Calculations on the V_O⁰ defect in tricalcium tungstate in R-3, No. 148 with r2SCAN yield a total magnetic moment change ΔM upon vacancy formation of 0.00 Bohr magnetons.
Calculations on the V_Ag⁰ defect in Tl2Ag2HfTe4 in P4_2/mcm, No. 132 with r2SCAN+rVV10 yield a total magnetic moment change ΔM upon vacancy formation of 0.00 Bohr magnetons.